DFT results

r²SCAN+rVV10 gives C28H34N4 (space group P-1) a me* (DOS) of 5.8 m₀, a conduction band effective density of states Nc at 300 K of 3.5e+20 per cm³, an energy separation between the two lowest conduction bands of 0.03 eV, an effective mass (holes) of 32 m₀, a density-of-states mass md* for holes of 12 m₀ and an effective valence band density of states (300 K) of 9.9e+20 per cm³.